Simulation summary

According to AM05, MoAu2O4 (#227) (remark: doubtful: it includes the strain energy of another functional's geometry) has an E_form of -0.69 eV per atom.
At the r²SCAN level, Ir4CoY (#65) shows a maximum first-shell bond length around cobalt of 2.556 Å.
At the r²SCAN+rVV10 level, PbSnS2 (Amm2) (+2% biaxial strain in the (001) plane, other dimensions held) (remark: doubtful: the k-points may have missed a band edge, or a crossing of bands) shows a CBM effective mass of 0.23 mₑ.
At the r²SCAN level, Ga3In2N2Sb3 (#160) shows an E_form of 0.15 eV per atom.
According to r²SCAN, AlIn3N2As2 (#8) has a density of electronic states g(E) within roughly 0.2 eV on either side of the Fermi level of 0.120 states/eV per atom.
At the MACE-MPA-0 (machine-learned potential) level, WMnFeZn (F-43m) shows a cell volume per atom of 13.1 Å³ per atom.
According to PBEsol, Li9NTe3 (#221) has a 193 nm refractive index of 1.460, an optical extinction coefficient at a wavelength of 193 nm of 2.420, a static refractive index n(0) averaged over directions of 2.419 and a n_e − n_o of 0.000.
At the LDA level, Mn6ZnGe (P-6m2) shows a total magnetic moment per atom of 2.16 μ_B/atom.
According to GAM, Cd3STe2 (#156) has a bulk elastic modulus of 33 GPa.
According to OFR2, Ta5V3 (#123) (under biaxial strain of +2% in the (001) plane) has a density of electronic states g(E) within roughly 0.2 eV on either side of the Fermi level of 1.679 states/eV per atom.
At the mBEEF level, Pd2SnSb (Amm2) (remark: doubtful) shows a density of electronic states g(E) within roughly 0.4 eV on either side of the Fermi level of 0.337 states/eV per atom.
At the vdW-DF3-opt2 level, C8H12P4 (#2) (at a pressure of 1.5 GPa) shows a computed minimum direct energy gap of 1.925 eV.
At the r²SCAN level, ScNaCs2Cl6 double perovskite (#225) (under biaxial strain of +1% in the (001) plane) (remark: doubtful: the result may have an error that comes from the set-up or the analysis) shows a CBM effective mass of 3.23 mₑ.
According to OFR2, In3AsSb2 (#164) (+1.6% [0001] uniaxial strain) has a computed VBM–CBM gap of 0.00 eV.
According to PBEsol, Al4InPAs4 (#160) has a frequency of the lowest Γ-point optical mode (negative values denote imaginary frequencies) of 38.11 cm⁻¹.
At the PBEsol level, Ca2Zn4AlGa3 (C222) (on the lattice of Ca2Zn4AlSn3) shows a bulk elastic modulus of 27 GPa.